Computed values

With r2SCAN-L, we obtain for DyAg2In [Fm-3m] a density of states within about 0.4 eV of the Fermi energy of 1.397 states/eV per atom, a spin polarization around the Fermi energy of -70.99 % and a max. atomic spin moment m_s of 4.498 μ_B. With hybrid DFT (HSE06), we obtain for Ta4InC2As [P-6m2] a density of states within about 0.4 eV of the Fermi energy of 0.317 states/eV per atom. With hybrid DFT (HSE06), we obtain for Nb14PtSn [Cmmm] a density of states within about 0.4 eV of the Fermi energy of 0.815 states/eV per atom. Calculations on substitutional C on the B site in HfV2B6 [P-31m] (1 in 18) with DFT (PBEsol) yield a density of states within about 0.4 eV of the Fermi energy of 0.446 states/eV per atom. With DFT (PBEsol), we obtain for Ni5O8 [C2/m] (remark: not the ground state) a density of states within about 0.4 eV of the Fermi energy of 0.519 states/eV per atom, a spin polarization around the Fermi energy of -16.30 % and a max. atomic spin moment m_s of 0.969 μ_B. With DFT (PBEsol), we obtain for substitutional Mg on the Ca site (7-fold site) in Ca5Ir3O12 [P-62m] (1 in 10) a density of states within about 0.4 eV of the Fermi energy of 0.524 states/eV per atom. Calculations on Ge5Te6 [C2/m] with DFT (PBEsol) yield a density of states within about 0.4 eV of the Fermi energy of 0.481 states/eV per atom. Calculations on substitutional Ti on the Ta site (site 1 of 3) in Ta5Al3 [Cmmm] (1 in 20) with DFT (PBEsol) yield a density of states within about 0.4 eV of the Fermi energy of 0.637 states/eV per atom. Calculations on a neutral Bi-on-Ba antisite in Ba4BiP [P4/mmm] (24-atom cell) with DFT (r2SCAN) yield a density of states within about 0.4 eV of the Fermi energy of 0.507 states/eV per atom. Calculations on Fe5Sn [P-3m1] with hybrid DFT (HSE06) yield a density of states within about 0.4 eV of the Fermi energy of 0.264 states/eV per atom, a spin polarization around the Fermi energy of -17.41 % and a max. atomic spin moment m_s of 3.042 μ_B. Calculations on Mg12In3Bi [P4/mmm] with DFT (LDA) (remark: doubtful) yield a density of states within about 0.4 eV of the Fermi energy of 0.363 states/eV per atom. Calculations on substitutional Cd on the Pt site in L11 PtCu [R-3m] (12.5% Cd) with DFT (r2SCAN) yield a density of states within about 0.4 eV of the Fermi energy of 0.479 states/eV per atom. With DFT (r2SCAN), we obtain for VPt4Ni3 [I4/mmm] (remark: doubtful) a density of states within about 0.4 eV of the Fermi energy of 1.069 states/eV per atom, a spin polarization around the Fermi energy of -53.69 % and a max. atomic spin moment m_s of 0.881 μ_B. With DFT (LDA), we obtain for a neutral P-site vacancy in Ti4P3 [I-43d] (28-atom cell) a density of states within about 0.4 eV of the Fermi energy of 0.663 states/eV per atom. Calculations on HfNb2Si2C5 [Cm] with DFT (LDA) yield a density of states within about 0.4 eV of the Fermi energy of 0.352 states/eV per atom. Calculations on substitutional Mg on the Al site (next to 8 Al and 4 Ti) in TiAl2 [I4_1/amd] (1 in 16) with hybrid DFT (HSE06) yield a density of states within about 0.4 eV of the Fermi energy of 0.326 states/eV per atom.